| compound | space group | functional | average volume per atom [A^3/atom] |
|---|---|---|---|
| WNi | P4/mmm | DFT (LDA) | 12.6 |
| Sr3Eu2Ga9 | R-3m | PBE+U | 24.2 |